Calculated properties

compound  space group  system  method  remark  result
CdZnS2  Pmn21  (100) surface, 7.9 Å film  MGGAC  -  calculated energy band gap 3.12 eV
BaZnGe3  I4mm  (1 0 0) face, thickness t = 7.1 Å  BLYP  -  calculated energy band gap 0.00 eV
CaLaIrZn  C2  -  HSEsol+SOC  -  calculated energy band gap 0.00 eV
MnTeMoO6  -  sheet  r2SCAN  -  maximum site-projected spin moment 4.351 Bohr magnetons
Li2NiO2  -  (0001)-oriented film, ≈10-Å-thick layer  OFR2  -  electron affinity (EA) 1.04 eV
La2Pd3InSi4  P-4m2  -  r²SCAN+SOC  -  DOS within ~0.4 eV of EF 0.315 states/eV per atom
BaTi4S8  R-3m  Ba_i^{0} defect, 26-atom simulation cell  r2SCAN  -  DOS within ~0.4 eV of EF 0.586 states/eV per atom
CoN2O2I  Pnma  S_N defect (site 1 of 2), 1/16 substitution  r²SCAN+D3(BJ)  -  lattice parameter a 10.44 angstrom; unit cell dimension b 3.842 angstrom; lattice constant c 12.48 angstrom; avg. dopant–NN distance 1.475 angstrom; per-atom volume change ΔV/V0 1.081 %
Nb3Fe  P4/mmm  -  MACE-MPA-0 (machine-learned potential)  -  volume 16.6 Å³/atom
ordered In0.6Al0.4P  C2  -  MACE-MPA-0+D3(BJ) (machine-learned potential)  -  lowest q = 0 optical phonon frequency ν_opt (minus sign if imaginary) 79.48 cm-1
RuInO4  P2/c  (0 0 1) face, thickness t = 7.8 Å  PBEsol  not the ground state; doubtful  electron work function 5.52 eV
ScHfRuNi  F-43m  Mn_Ru defect, 1/8 substitution  r2SCAN  -  energy of substitution 1.77 eV
Sr3Au2Al7  R-3m  -  PBEsol  -  lattice parameter a 5.748 angstrom; lattice constant c 26.78 angstrom; ρ_calc 5.499 g/cm3; ⟨dNN⟩ 2.841 angstrom; closest atom–atom distance 2.644 angstrom
Ba2SrCa  P4mm  Cs substituting for Ba (next to 8 Ba, 4 Ca and 2 Sr), 1 in 16  BLYP  doubtful: it includes the strain energy of another functional's geometry  energy of substitution 0.65 eV
BaZn2Sb2  P4/nmm  (1 0 0) face, thickness t = 10.1 Å  PBEsol  -  DOS within ~0.2 eV of EF 0.444 states/eV per atom
SrRh2Al2  P4/nmm  (1 0 0) face, thickness t = 4.3 Å  r2SCAN  -  surface energy σ 1.20 J/m²
IrPt7Ni2  Cm  -  SOGGA  doubtful: it includes the strain energy of another functional's geometry  mixing enthalpy with respect to R-3m Ir4Ni and R-3m Pt4Ni 24.35 meV per atom
Mg5InY8Ga2  Cmmm  close pair  TM  -  DOS within ~0.4 eV of EF 0.802 states/eV per atom
Ti5Si2Bi  Fmmm  As_Si defect, 1/8 substitution  LDA  doubtful: it includes the strain energy of another functional's geometry  energy of substitution -0.56 eV
Sr2Zn3O5  Immm  V_O^{0} defect (site 3 of 3), 50-atom simulation cell  PBEsol  -  calculated maximum gap around the Fermi energy 0.637 eV; calculated energy separation between the highest filled and lowest empty states 0.637 eV
La2CuSn6  Amm2  -  r²SCAN+SOC  doubtful  DOS within ~0.2 eV of EF 0.213 states/eV per atom
WRhPtNi  I-4m2  Cu_Pt defect, 1/8 substitution  AM05  -  DOS within ~0.4 eV of EF 0.726 states/eV per atom
NaBeP  P-6m2  In_Be defect, 1/12 substitution  HSE06  -  calculated maximum gap around the Fermi energy 0.905 eV; calculated energy separation between the highest filled and lowest empty states 0.000 eV
Nb2Cr3Co  R-3m  Fe substituting for Co, 1 in 4  r2SCAN  doubtful: the cells may be in different spin or electronic states, so their differences needn't come from the stated change  DOS within ~0.4 eV of EF 0.835 states/eV per atom; total spin moment per cell 13.66 Bohr magnetons